formula	system	functional	result
transition state for conversion of HfH₂(CH₃O)₂ and H₂ into HfH₃(CH₃O) and CH₃OH by homogeneous vapor-phase protonolysis	on the singlet potential energy surface	ωB97X-D3(BJ)	r(Hf–O) for the bond being broken 2.13 Å; Mayer bond order of the scissile hafnium–oxygen bond 0.54; interatomic distance of the H–H bond undergoing cleavage 1.07 Å; Mayer bond order for the hydrogen–hydrogen bond being cleaved 0.43; forming Hf–H bond length 2.06 Å; forming-bond Hf-H Mayer BO 0.49
the transition state of the gas-phase reaction Hf(CH3O)(MeCp)2(CH3) + HOSiH2OSiH2OH → Hf(OSiH2OSiH2OH)(MeCp)2(CH3) + CH3OH	singlet path; path: proton relay through the neighboring OH; second reactant: a molecular model of a pair of neighbouring silanols; surface modeled: silica	ωB97X-D3(BJ)	forming Hf–O bond length 2.28 Å; forming-bond Hf-O Mayer BO 0.32; transition-state H-O separation for the shorter forming bond 1.19 Å; transition-state Mayer bond order of the shorter forming H-O bond 0.50; d(H-O), longer forming bond 1.58 Å; MBO(H-O), longer forming bond 0.20
gas-phase reaction Hf(CH3O)(MeCp)2(CH3) + SiH(NH2)3 → HfH(MeCp)2(CH3) + Si(NH2)3(OCH3)	second reactant: a molecular model of a hydride on nitride; surface modeled: silicon nitride	ωB97X-D3(BJ)	r(Hf–O) of the reacting bond in the first reactant 1.95 Å; MBO(Hf–O) for the reacting bond in the first reactant 1.03; Hf Hirshfeld charge (first reactant) 0.56 e; Si–H interatomic distance for the bond undergoing reaction in the second reactant 1.49 Å; MBO of the reacting Si–H bond in reactant 2 0.95; Hirshfeld charge of the silicon atom in the second reactant 0.42 e
third transition state in the aqueous cleavage of the Hf-O bond of Hf(OH)3-OZr(OH)3 (a cluster model of doped or mixed HfO2) by H3PO4	3 further explicit waters, etchant at 1 mol/L, a path on which the metal first binds the new group; at this point: Hf-O breaks	B3LYP-D4/C-PCM	length of the Hf–O bond to the leaving group 2.741 Å; magnitude of the imaginary vibrational frequency 164 cm⁻¹
intermediate formed during Hf–O scission of the HfO₂ model cluster Hf(OH)₃-OHf(OH)₃ by aqueous H₃PO₄	6 further explicit waters, etchant at 1 mol/L, a path on which the metal first binds the new group; at this point: with the bond whole and a new group other than water on the metal	B3LYP-D4/C-PCM	length of the Hf–O bond to the leaving group 2.131 Å
second transition state for cleavage of the Hf–O bond in the HfO₂ cluster model Hf(OH)₃-OHf(OH)₃ by HF₂⁻ in water	4 further explicit waters, etchant at 1 mol/L, a path on which the metal first binds the new group; at this point: Hf-F forms	B3LYP-D4/C-PCM	length of the Hf–O bond to the leaving group 2.204 Å; magnitude of the imaginary vibrational frequency 100 cm⁻¹; forming Hf–F bond distance 2.928 Å; ∠(forming bond, bond to LG) 58 deg
the reactant complex of the gas-phase reaction Hf(CH3O)3Cp + cyclo[NHSiH2NHSiH2] → Hf(NHSiH2NHSiH2OCH3)(CH3O)2Cp	singlet; second reactant: a molecular model of a silazane ring of two Si; surface modeled: silicon nitride	ωB97X-D3(BJ)	Hf-O bond length (bond that breaks during the reaction) 2.09 Å; Hf-O MBO (bond broken on reaction) 0.56; Si-N bond length (bond that breaks during the reaction) 1.74 Å; Si-N MBO (bond broken on reaction) 1.06; r(Hf–N) for the bond made in the reaction 4.00 Å; Hf–N Mayer BO (bond made in the reaction) 0.03
first transition state in the aqueous cleavage of the Hf-O bond of Hf(OH)3-OAl(OH)2(H2O) (a cluster model of doped or mixed HfO2) by H3PO4	3 further explicit waters, etchant at 1 mol/L, a path on which the metal first binds the new group; at this point: Hf-O forms	B3LYP-D4/C-PCM	length of the Hf–O bond to the leaving group 2.175 Å; magnitude of the imaginary vibrational frequency 93 cm⁻¹; forming Hf–O bond distance 3.101 Å; ∠(forming bond, bond to LG) 78 deg